DFT results

HfGeSiO6 in P2 by SevenNet-l3i5 (machine-learned potential) → frequency of the lowest Γ-point optical mode (negative values denote imaginary frequencies) -80.82 cm-1
4H-carborundum in P63mc, +2.25% biaxial strain in the (0001) plane, other dimensions held by non-SCC DFTB (tight binding) → frequency of the lowest Γ-point optical mode (negative values denote imaginary frequencies) 189.5 cm-1
LaB6 in Pm-3m, on the lattice of EuB6 by PET-OMat-S (machine-learned potential) → frequency of the lowest Γ-point optical mode (negative values denote imaginary frequencies) 173.0 cm-1
wurtzite CdSe in P63mc, -0.5% uniaxial strain along [0001] by PET-OMat-S+D3(BJ) (machine-learned potential) → frequency of the lowest Γ-point optical mode (negative values denote imaginary frequencies) 31.20 cm-1
NbHf2TiSi8 in Pmm2 by MACE-MPA-0 (machine-learned potential) → frequency of the lowest Γ-point optical mode (negative values denote imaginary frequencies) 78.51 cm-1
SnGeSi6 in R3m, at 3 GPa by GGA-PBE → frequency of the lowest Γ-point optical mode (negative values denote imaginary frequencies) 77.77 cm-1
InScAlN3 in Cm by PET-OMAD-S (machine-learned potential) → frequency of the lowest Γ-point optical mode (negative values denote imaginary frequencies) 85.17 cm-1
CsNC in Amm2, on the lattice of CsNO by MACE-MPA-0 (machine-learned potential) (remark: doubtful: it relaxed to a cell whose proportions differ from the given one's by over 8%) → frequency of the lowest Γ-point optical mode (negative values denote imaginary frequencies) 64.01 cm-1
AlGaAsSb in Pmm2, on the lattice of GaAlPSb by PET-MAD-S 1.6 (machine-learned potential) → frequency of the lowest Γ-point optical mode (negative values denote imaginary frequencies) 67.84 cm-1
Al2Ni2CoNb in Amm2 by MACE-MPA-0 (machine-learned potential) (remark: doubtful: it relaxed to a cell whose proportions differ from the given one's by over 8%) → frequency of the lowest Γ-point optical mode (negative values denote imaginary frequencies) 20.97 cm-1
NbW3Si8 in C2/m by MACE-MPA-0 (machine-learned potential) → frequency of the lowest Γ-point optical mode (negative values denote imaginary frequencies) 104.9 cm-1
ZrSnSr2S2O4 in I4/m by MACE-MPA-0 (machine-learned potential) → frequency of the lowest Γ-point optical mode (negative values denote imaginary frequencies) -134.9 cm-1